compound	system	theory	remark	result
reaction Ir(CH2CHCHCH2)(Cp)* → Ir(cyclo[CCHCHCHCH])(CH2CHCHCH2)* + H* on Ir(111)	-	harmonic transition-state theory on optB88-vdW//rev-vdW-DF2	the same calculation in rev-vdW-DF2 missed its lab check on barriers; an adsorbate's ring lies on the surface, and has nearly left its metal	log₁₀(k_−1/s⁻¹), reverse step, per site with θ = 1 for each reacting adsorbate, T = 300 °C -15.8
an O vacancy near the interface of amorphous SiO2 on β-Ga2O3(-201)	3.0 Å into the amorphous SiO2 from interface 1, at a site bonded to 2 Si	HISS	one site in one model; not converged with the cell's size; the same calculation in HSE06 missed its lab check	effective U for charge state +1 -2.75 eV
gaseous ZnCl(dmae)	name: chloro(2-dimethylaminoethoxo)zinc	binary-encounter-Bethe (BEB) theory on G0W0 levels//ωB97X-D3(BJ)	not checked against measurements	electron-impact TICS at 70 eV 20.4 Å²; electron-impact TICS at 100 eV 20.4 Å²; electron-impact TICS at 200 eV 17.1 Å²; electron-impact TICS at 500 eV 10.6 Å²; electron-impact TICS at 1000 eV 6.65 Å²
CH3CHNCH3 on Co/Si-terminated CoSi2(110)	-	RPBE//rev-vdW-DF2	the same calculation in rev-vdW-DF2 missed its lab check on binding energies	adsorption Gibbs free energy ΔG_ads(T, p) at T = 200 °C and p = 10 Pa, harmonic approximation 0.77 eV; adsorption Gibbs free energy ΔG_ads(T, p) at T = 300 °C and p = 10 Pa, harmonic approximation 1.05 eV; adsorption Gibbs free energy ΔG_ads(T, p) at T = 400 °C and p = 10 Pa, harmonic approximation 1.32 eV
2H-tungsten diselenide	O_Se-V_W associate, 2H polytype, at the measured lattice, charge -3, Cs symmetry, local vibrational mode: the 2nd highest of 4, an asymmetric W-O-W stretch	r²SCAN	-	KE(defect O)/KE(mode) 0.96; angle between the c axis and the displacement of the defect O atom 89 degrees
am-Ga2O3	O atom (bonded to 3 Ga at 1.82 to 1.93 Å) (the higher in coupling of 2 such), defect-free, quenched sample 7	r²SCAN with semicore states	such values missed their lab check; a learned potential made the glass	¹⁷O quadrupolar coupling constant C_Q 6.18 MHz
oxidative addition IrH(PF3)3(g) + CH3CH2I(g) → IrH(C2H5)I(PF3)3(g)	-	PBE0-D3(BJ)//ωB97X-D3(BJ)	the same calculation in ωB97M-V missed its lab check on transition metals' reaction enthalpies	ΔrH(298 K) -137.8 kJ/mol
bare monoclinic HfO2(-111)	Br atom (bonded to O of the surface) of reacted Br2 (split into Br (on Hf) and Br (on O)), coverage 0.76 per nm²	PBEsol ΔSCF on r²SCAN+rVV10 geometries	not checked against measurements; other products may be lower; less sure, as electrons probably drifted into a level that the hole pulls down	ΔBE(Br 3d5/2) vs. Br bonded to Br in Br2(g) -1.59 eV